DFT results

PET-OMat-S (machine-learned potential) gives orthorhombic CaPd$_{2}$Al [Pmmn] a bulk elastic modulus of 50 GPa. DFT-PBEsol gives monoclinic Al$_{3}$GaSiO$_{8}$ [Cm] a bulk elastic modulus of 187 GPa. DFT-PBEsol gives hexagonal AuCoS$_{2}$ [P6$_{3}$/mmc] a bulk elastic modulus of 126 GPa. MACE-MPA-0 (machine-learned potential) gives orthorhombic Y$_{2}$B$_{3}$C [Imm2] a bulk elastic modulus of 178 GPa. SevenNet-0 (machine-learned potential) gives Ti5VCN5 [P3m1] a bulk elastic modulus of 262 GPa. rVV10 predicts that monoclinic Sn$_{2}$Ge$_{2}$STe$_{2}$Se [Pm] has a bulk elastic modulus of 26 GPa. PET-MAD-S 1.6 (machine-learned potential) gives orthorhombic Al$_{2}$Ga$_{3}$BP$_{6}$ [Pmm2] a bulk elastic modulus of 90 GPa. DFT-PBEsol gives RuGa2 [Fddd] a bulk elastic modulus of 182 GPa. DFT-PBEsol predicts that SrGa2O4 [P21] has a bulk elastic modulus of 68 GPa. DFT-PBEsol predicts that tetragonal YRh$_{2}$PtB [P4/mmm] has a bulk elastic modulus of 203 GPa. DFT-HSE06 gives tetragonal MgSc$_{2}$ZrN$_{4}$ [I$\bar{4}$2m] a bulk elastic modulus of 142 GPa. DFT-PBEsol gives tetragonal Sc$_{2}$HfTaO [P4/mmm] a bulk elastic modulus of 136 GPa. PET-OMat-S (machine-learned potential) gives orthorhombic LaAuGa [Imm2] a bulk elastic modulus of 70 GPa. DFT-PBEsol predicts that KTl2NbSe4 [I-42m] has a bulk elastic modulus of 21 GPa. MACE-MPA-0 (machine-learned potential) predicts that monoclinic Sc$_{5}$Nb$_{2}$O$_{12}$ [C2/m] has a bulk elastic modulus of 143 GPa. PET-OMat-S (machine-learned potential) predicts that monoclinic Co$_{4}$CuAgAl$_{4}$ [Pm] has a bulk elastic modulus of 130 GPa. PET-MAD-S 1.6 (machine-learned potential) gives orthorhombic CsNaMg$_{2}$AsP [Imm2] a bulk elastic modulus of 24 GPa. PET-MAD-S 1.6+D3(BJ) (machine-learned potential) predicts that tetragonal KMg$_{4}$P$_{3}$ [P4/mmm] has a bulk elastic modulus of 33 GPa. Stillinger-Weber (force field) predicts that triclinic Zn$_{2}$Cd$_{2}$SSe$_{2}$Te [P1] has a bulk elastic modulus of 63 GPa. PET-OMat-S (machine-learned potential) gives ordered TaW₀.₅Mo₀.₅P₂ [Amm2] a bulk elastic modulus of 205 GPa. PET-OMat-S (machine-learned potential) gives tetragonal NbPdPt [I4mm] a bulk elastic modulus of 204 GPa. EAM (force field) predicts that MoNi2 [P6/mmm] has a bulk elastic modulus of 130 GPa. Stillinger-Weber (force field) gives Cd5S2SeTe2 [R3m] a bulk elastic modulus of 49 GPa. SevenNet-0 (machine-learned potential) gives hR24-WB3 [R-3m] a bulk elastic modulus of 287 GPa.